First-principles data

With HSE06 hybrid DFT, we obtain for CdCs2S2 (space group Ibam, #72) an E_form of -1.10 eV/atom.